First-principles data

With DFT-r2SCAN, we obtain for an O atom (bonded to 1 In and 3 Zn; 3.08 Å from the defect) at an O vacancy holding one H (charge +1; as H on metal; the missing O was bonded to 1 In and 2 Ga; nearest metals Ga at 1.8 Å, Ga at 2.0 Å, In at 2.5 Å, In at 3.2 Å and Zn at 3.2 Å) in amorphous InGaZnO4 (cooled at 270 K/ps) (remark: such values missed their lab check; a learned potential made the glass; includes a lasting rearrangement of the glass) a ¹⁷O C_Q of 4.13 MHz and an asymmetry parameter η of the electric field gradient tensor of 0.87.

With HSE06 on r2SCAN geometries, we obtain for an O atom (bonded to 3 Ga; 3.17 Å from the defect) at an O vacancy holding one H (charge +1; as H on metal; the missing O was bonded to 3 Ga; nearest metals Ga at 1.7 Å, Ga at 2.0 Å, Ga at 2.0 Å, Ga at 2.9 Å and Ga at 3.1 Å) in amorphous Ga2O3 (remark: such values missed their lab check; a learned potential made the glass) a ¹⁷O C_Q of 5.36 MHz.